First-principles data

DFT (r2SCAN) predicts that Ag₂Au (C2/c, #15) has an average distance between Ag and its 12 nearest neighbours of 2.906 Å.